At the r2SCAN level, RuNiAl₂ (No. 123) shows a near-Fermi-level density of states (DOS, window half-width ≈ 0.2 eV) of 0.333 states/eV per atom and an average band velocity magnitude at E_F of 5.488 10⁵ m/s.
At the PET-OMat-S (machine-learned potential) level, In₂ScAl₂N₅ (No. 160) shows a Hill-averaged shear modulus G_H of 65.07 GPa, a polycrystalline Young's modulus (Hill) of 169.7 GPa, an elastic stiffness constant C11 of 249.0 GPa, an elastic stiffness constant C12 of 93.19 GPa, an elastic stiffness constant C13 of 79.21 GPa and an elastic stiffness constant C33 of 300.6 GPa.
As measured, PbTiO3 (P4mm) has a = 3.902, c = 4.156 Å (tetragonal perovskite, single crystal, 298 K, neutron diffraction) and a density of 7.78 g/cm³ (ceramic). According to PBEsol, tetragonal perovskite PbTiO₃ has a cell length a of 3.875 Å, a mass density of 7.997 g/cm^3, a mean nearest-neighbor separation of 1.999 Å, a shortest Pb–X distance (X in the first shell) of 2.509 Å and a distance from Pb to its farthest first-shell neighbor of 2.782 Å.
According to GLLB-SC, monoclinic HfO₂ has an effective mass of electrons of 1.62 m_0.
At the GFN1-xTB (tight binding) level, SiSn (No. 51) shows an atomic volume of 26.9 Å³ per atom.
At the PBEsol level, Ta₄Ag (No. 139) shows a near-Fermi-level density of states (DOS, window half-width ≈ 0.2 eV) of 1.075 states/eV per atom.
According to HSE06, Sc₄HfGeSi₂O₁₄ (No. 8) (cell parameters taken from In₄HfGeSi₂O₁₄) has a calculated bandgap of 6.12 eV.
According to revPBE, Ba₂SrTi₃O₉ (No. 99) (under biaxial strain of -2.4% in the (001) plane) has an effective mass of electrons of 0.70 m_0.